Simulation summary

Within PET-OMat-S (machine-learned potential), a Sn atom occupying an In lattice site in InScYN3 in Imm2 (on 1 of 5 sublattice sites) is found to have a substitutional energy of 0.47 eV.
Si substituting for Al in Sc4InAl2GaN8 in P2/m (1 in 4) was studied in PET-OMAD-S (machine-learned potential), where its substitutional energy equals 0.90 eV.
Within LDA, a Te atom occupying an As lattice site in ordered AlSb0.5As0.5 in P-4m2 (on 1 of 8 sublattice sites) is found to have a substitutional energy of 0.94 eV.
A Ga atom occupying a Si lattice site (site 4 of 13) in ordered Ge0.1875Si0.8125 in P1 (on 1 of 26 sublattice sites) was studied in MS2 (remark: doubtful: it includes the strain energy of another functional's geometry), where its substitutional energy equals 0.86 eV.
An As atom occupying a S lattice site in GaS (gallium(II) sulfide) in R-3m (1-in-32 doping, with +2.4% equibiaxial strain parallel to (0001)) was studied in PET-OMAD-S+D3(BJ) (machine-learned potential), where its substitutional energy equals 1.38 eV.
Within LDA, a Sn atom occupying an Al lattice site (next to 3 As and 1 P) in ordered AlP0.5As0.5 in R3m (on 1 of 14 sublattice sites) (remark: doubtful: it includes the strain energy of another functional's geometry) is found to have a substitutional energy of 1.94 eV.
Within PBE+D3(BJ), Bi substituting for Se in MoNbS2Se2 in P-6m2 (1 in 8) is found to have a substitutional energy of 1.11 eV.
Within PET-OMat-S (machine-learned potential), Cl substituting for S (site 2 of 2) in SnPtS2Se2 in P3m1 (1 in 8) (remark: doubtful: it includes the strain energy of another functional's geometry) is found to have a substitutional energy of -0.57 eV.
Within r2SCAN, As substituting for S (site 4 of 5) in a sheet of Nb2W2MoS10 (1 in 20) is found to have a substitutional energy of 2.19 eV.
A Sb atom occupying a Mo lattice site (site 3 of 3) in ordered W0.25Mo0.75S2 in Pmm2 (on 1 of 6 sublattice sites) was studied in PET-OMat-S (machine-learned potential) (remark: doubtful: it includes the strain energy of another functional's geometry), where its substitutional energy equals 5.51 eV.
Within SevenNet-l3i5+D3(BJ) (machine-learned potential), a Zn atom occupying a Ga lattice site in SnGaCo3S2 in R-3m (on 1 of 4 sublattice sites) is found to have a substitutional energy of 0.58 eV.
Within MACE-MPA-0 (machine-learned potential), an O atom occupying a N lattice site (site 1 of 4) in alpha-silicon nitride in P31c (on 1 of 16 sublattice sites) is found to have a substitutional energy of -1.56 eV.
Within PBE, an I atom occupying a Se lattice site (site 4 of 5) in MoW3S3Se5 in P3m1 (on 1 of 15 sublattice sites) (remark: doubtful: it includes the strain energy of another functional's geometry) is found to have a substitutional energy of 2.18 eV.
Within PBEsol, Be substituting for Ga in zinc-blende GaAs in F-43m (1 in 27) (remark: doubtful: it includes the strain energy of another functional's geometry) is found to have a substitutional energy of 0.72 eV.
A Fe atom occupying a Mo lattice site (site 1 of 3) in Mo3WS4Te4 in P3m1 (on 1 of 9 sublattice sites) was studied in rVV10, where its substitutional energy equals 1.97 eV.
I substituting for Se in Sn2S3Se in P3m1 (1 in 4) was studied in PBE+D3(BJ) (remark: doubtful), where its substitutional energy equals -0.09 eV.
An I atom occupying a Te lattice site (site 3 of 5) in Bi2Sb4Te9 in P-1 (on 1 of 18 sublattice sites) was studied in LDA (remark: doubtful: it includes the strain energy of another functional's geometry), where its substitutional energy equals -0.36 eV.
A P atom occupying an O lattice site in sinoite (disilicon dinitride oxide) (on 1 of 6 sublattice sites) was studied in PBE (remark: doubtful: it includes the strain energy of another functional's geometry), where its substitutional energy equals 6.26 eV.
Within PBEsol, a B atom occupying a Si lattice site (next to 4 Si) in ordered Si0.5Ge0.375Sn0.125 in P3m1 (on 1 of 16 sublattice sites) is found to have a substitutional energy of 0.78 eV.
Within LDA, a Ga atom occupying a Sn lattice site in Ti6BSn2 in P-62m (on 1 of 6 sublattice sites) (remark: doubtful: it includes the strain energy of another functional's geometry) is found to have a substitutional energy of 0.09 eV.
Within PBEsol+D3(BJ), a S atom occupying a P lattice site (site 4 of 5) in B6P5As in Cm (on 1 of 15 sublattice sites) (remark: doubtful: it includes the strain energy of another functional's geometry) is found to have a substitutional energy of 1.28 eV.
A Mg atom occupying a Tl lattice site in TlCa2Li in Fm-3m (on 1 of 8 sublattice sites) was studied in PET-MAD-S 1.6 (machine-learned potential), where its substitutional energy equals 1.35 eV.
Sb substituting for Te (site 3 of 3) in Hf2SeTe3 in P3m1 (1 in 12) was studied in rVV10, where its substitutional energy equals 1.33 eV.
Nb substituting for Ta (site 2 of 2) in TiTa3C4 in Pmmm (1 in 12) was studied in PBE, where its substitutional energy equals 0.10 eV.